{"formula": "BiIn₄P₃", "sg": "Amm2", "case": "with the lattice vectors of In₄As₃Bi", "xc": "DFT-PBEsol", "lowest zone-center optical phonon frequency (negative if imaginary) [cm-1]": 28.93}